bare Ge(100) slab with p(2×2) dimer buckling, N atom (in F2N; bonded to 2 F, and to Ge of the surface) of reacted NF3 (split into F2N (on Ge) and F (on Ge)), adsorption density 0.78 nm⁻²; PBEsol ΔSCF on r2SCAN+rVV10 geometries (remark: other products may be lower; less sure, as electrons probably drifted into a level that the hole pulls down); N 1s binding energy (referenced to the vacuum level of the adsorbate-free surface, calibrated to one measured line) 406.17 eV